Simulation summary

We ran DFT-r2SCAN on V$_{6}$CrSi (Amm2) and found that its interband ε2 (3 eV) is 24 and its interband ε2 (5 eV) is 10.
We ran r²SCAN+rVV10 on NiPd$_{3}$Se$_{8}$ (C2/m) and found that its interband ε2 (3 eV) is 9.0 and its interband ε2 (5 eV) is 2.8.
When TiTaGaC (P6$_{3}$mc) is calculated with DFT-r2SCAN, the interband ε2 (3 eV) is 17 and the interband ε2 (5 eV) is 15.
When Cs2BaOs3O12 (R-3m) is calculated with DFT-r2SCAN, the interband ε2 (3 eV) is 12 and the interband ε2 (5 eV) is 1.6.